Calculated properties

Crystal, Case, Method, Remark, Result
oxygen vacancy near the a-Al2O3/a-InGaZnO4 interface, "at a depth of 2.4 Å in amorphous InGaZnO4 from interface 1, with 2 Ga and 1 Zn nearest neighbors", HSE06, one site in one model; this method missed its lab check, "isotropic Ga-69 hyperfine coupling constant of the atom with the largest spin density, charge state +1 1170.0 MHz"
N vacancy with added O near the interface of Al2O3 on GaN(0001), "1.5 Å deep in GaN, interface 1, Ga-face (0001) GaN/Al2O3", HSE06, one site in one model; this method missed its lab check, "isotropic Ga-69 hyperfine coupling constant of the atom with the largest spin density, charge state 0 2031.1 MHz"
an O vacancy near the interface of Al2O3 on Al0.25Ga0.75N(0001), "1.1 Å into the amorphous Al2O3 from interface 2, the N face, (000-1), of Al0.25Ga0.75N against Al2O3, at a site bonded to 3 Al", HSE06, one site in one model; the defect moves or rebonds away from this site; this method missed its lab check, "isotropic Ga-69 hyperfine coupling constant of the atom with the largest spin density, charge state -1 2519.3 MHz"
"vacant N site close to the coherent, pseudomorphic Al0.25Ga0.75N/GaN(0001) interface", "GaN side of interface 1, the Ga-face (0001) of GaN facing Al0.25Ga0.75N, 1.6 Å in, 4 Ga neighbours", HSE06, one site in one model; this method missed its lab check, "isotropic Ga-69 hyperfine coupling constant of the atom with the largest spin density, charge state 0 839.8 MHz"